First-principles data

Q: What does rVV10 give for GeGa4Te7 (P-3m1, trigonal)?
A: The E_f is -0.14 eV per atom.